According to DFT (r2SCAN), monoclinic Zr₄MgN₅ [C2/m] has a compression modulus of 238 GPa.
At the DFT (r2SCAN) level, AcMg9Ag2 [I41/amd] shows a compression modulus of 46 GPa.
According to r²SCAN+rVV10, Cd4ZnTe5 [I-4] has a compression modulus of 44 GPa.
According to r²SCAN+rVV10, cubic Hf₃GaN₄ [Pm3̄m] has a compression modulus of 254 GPa.
According to DFT (r2SCAN), tetragonal GaZnAgSe₃ [I4̄2d] has a compression modulus of 61 GPa.
According to r²SCAN+rVV10, Ho3Te2Se2 [C2/m] has a compression modulus of 54 GPa.
According to DFT (r2SCAN), triclinic BaNa₄Ge₂Si₁₀B₂O₃₀ [P1̄] has a compression modulus of 92 GPa.
According to DFT (r2SCAN), hexagonal Sn₃Zn₂O₈ [P6₃mc] has a compression modulus of 141 GPa.
At the DFT (r2SCAN) level, Mg7NbBe8Si16P32 [I-4] shows a compression modulus of 88 GPa.
According to DFT (r2SCAN), hexagonal Pd₂Mg₅ [P6₃/mmc] has a compression modulus of 67 GPa.
At the DFT (r2SCAN) level, orthorhombic Ga₃Y₃Si [Imm2] shows a compression modulus of 80 GPa.
At the r²SCAN+U level, orthorhombic Ti₂PbSrO₆ [Amm2] shows a compression modulus of 111 GPa.
According to DFT (r2SCAN), orthorhombic AlMg₂AgS₄ [Pmn2₁] has a compression modulus of 64 GPa.
According to DFT (r2SCAN), orthorhombic VCu₃Se₂S₂ [Cmm2] has a compression modulus of 43 GPa.
According to r²SCAN+rVV10, tetragonal Zr₂YN₃ [I4/mmm] has a compression modulus of 231 GPa.
At the DFT (PBEsol) level, orthorhombic GaAu [Pnma] shows a compression modulus of 107 GPa.